Simulation summary

Q: What does transition-state theory on r2SCAN+rVV10 give for (ethylcyclopentadienyl)(pyrrolyl)ruthenium adsorbed on a full inhibitor layer of (dimethylamino)trimethylsilane (bound by SiMe3(NMe2) + H* → SiC3H9* + C2H7N; 0.7 per nm²) on methylated amorphous SiO2 (a model of SiOCH), with 2.8 Si-CH3 and 1.4 OH per nm² (1.45 nm² cell) (remark: not checked against measurements; one patch of a glass that a learned potential made; the slab may have a lower form; with estimated vibrations)?
A: The Arrhenius activation energy of molecular desorption (250 °C) is 0.57 eV, the log10 of the prefactor of molecular desorption in s⁻¹ (250 °C) is 18.0, the log10 of the rate constant of molecular desorption in s⁻¹ (150 °C) is 11.2 and the log10 of the rate constant of molecular desorption in s⁻¹ (250 °C) is 12.5.

Task: estimate the transition-state theory on r2SCAN+rVV10 result for MoO2Cl2 adsorbed on a full inhibitor layer of HCOOH (bound by HCOOH → CHO2* + ½ H2; 7.2 per nm²), less one molecule per cell, on clean Mo(110) (lateral cell area: 1.54 nm²) (remark: not checked against measurements; with estimated vibrations).
Answer: Arrhenius activation energy of molecular desorption (400 °C) 2.12 eV, log10 of the prefactor of molecular desorption in s⁻¹ (400 °C) 18.2, log10 of the rate constant of molecular desorption in s⁻¹ (250 °C) -2.3, log10 of the rate constant of molecular desorption in s⁻¹ (400 °C) 2.3 and log10 of the rate constant of molecular desorption in s⁻¹ (550 °C) 5.2